[GGA-PBEsol] trigonal LaSc₅N₆ (No. 164): heat of formation = -1.86 eV atom⁻¹
[GGA-PBEsol] monoclinic Mg₂Si₂P₃Bi (No. 5): heat of formation = -0.24 eV atom⁻¹
[HSE] TaVC (Cm): heat of formation = -0.61 eV atom⁻¹
[RPA@r2SCAN] tetragonal Ti₂VSn (No. 123): heat of formation = -0.25 eV atom⁻¹
[mBEEF] triclinic CsVOBr₃Cl (No. 1): heat of formation = -1.65 eV atom⁻¹
[r²SCAN] BaAgAl2Si (Imm2): heat of formation = -0.31 eV atom⁻¹
[r²SCAN] tetragonal K₂RbOBr (No. 123): heat of formation = -1.53 eV atom⁻¹
[r²SCAN] trigonal Ga₆P₂AsSb₃ (No. 156): heat of formation = -0.30 eV atom⁻¹
[WC] Sr4Ag (Pm-3m): heat of formation = -0.02 eV atom⁻¹
[LDA] tetragonal ScRhZn₂ (No. 139): heat of formation = -0.63 eV atom⁻¹
[HSE] orthorhombic Zr₂AuAg (No. 47) (remark: doubtful: it relaxed to a cell whose proportions differ from the given one's by over 8%): heat of formation = -0.22 eV atom⁻¹
[MACE-MPA-0 (machine-learned potential)] rhombohedral Sn₂Te₃ (No. 166) (remark: doubtful: it includes the strain energy of another functional's geometry): heat of formation = -0.22 eV atom⁻¹
[HSE] In2GaAsSb2 (I-4m2): heat of formation = -0.26 eV atom⁻¹
[LDA] Mg3Zn4Se7 (R3m) (remark: doubtful: it includes the strain energy of another functional's geometry): heat of formation = -0.87 eV atom⁻¹
[LDA] triclinic AlPOTeSe₂ (No. 1) (remark: doubtful: it includes the strain energy of another functional's geometry): heat of formation = -0.79 eV atom⁻¹
[LDA] Cu2GaAl2 (P-3m1): heat of formation = -0.15 eV atom⁻¹
[SevenNet-l3i5 (machine-learned potential)] tetragonal K₂MgGeO₄ (No. 82): heat of formation = -2.03 eV atom⁻¹
[AM05] cubic La₆AlInC₂ (No. 225): heat of formation = -0.23 eV atom⁻¹
[r2SCAN+SOC] rhombohedral BAl₆Sb₆As (No. 160) (remark: doubtful: it includes the strain energy of another functional's geometry): heat of formation = -0.14 eV atom⁻¹
[HSE] trigonal MgAu₂ZnAl (No. 156): heat of formation = -0.43 eV atom⁻¹
[r²SCAN] rhombohedral Zn₂Cd₃S₃Se₂ (No. 160): heat of formation = -0.80 eV atom⁻¹
[PET-MAD-S 1.6 (machine-learned potential)] rhombohedral SrCaF₂ (No. 166): heat of formation = -3.12 eV atom⁻¹
[HSE] CaHfO3 (R3c) (remark: doubtful: two programs disagree under PBEsol): heat of formation = -3.45 eV atom⁻¹; vs expt.: CaHfO3 (Pnma): formation enthalpy -433 kcal/mol (298 K)
[LDA] orthorhombic CoAsTe (No. 31) (remark: doubtful: it includes the strain energy of another functional's geometry): heat of formation = -0.28 eV atom⁻¹
[MACE-MPA-0 (machine-learned potential)] RbKAuP (Ama2) (remark: doubtful: it relaxed to a cell whose proportions differ from the given one's by over 8%): heat of formation = -0.48 eV atom⁻¹
[GGA-PBEsol] hexagonal TaNiSi (No. 187): heat of formation = -0.59 eV atom⁻¹
[rMS-RPBEl] tetragonal RbAgC₂ (No. 123): heat of formation = 0.28 eV atom⁻¹
[vdW-DF-C09] tetragonal Fe₂Ni₄MgHgN₂ (No. 139) (remark: doubtful: it includes the strain energy of another functional's geometry): heat of formation = -0.27 eV atom⁻¹
[SCAN] γ-magnesium orthogermanate: heat of formation = -2.64 eV atom⁻¹
[HSE] orthorhombic V₃MoSi₂ (No. 42): heat of formation = -0.47 eV atom⁻¹
[PET-MAD-S 1.6 (machine-learned potential)] rhombohedral Li₅Br₄F (No. 166): heat of formation = -2.00 eV atom⁻¹
[r2SCAN+D3(BJ)-ATM] rhombohedral In₂TeS (No. 160): heat of formation = -0.46 eV atom⁻¹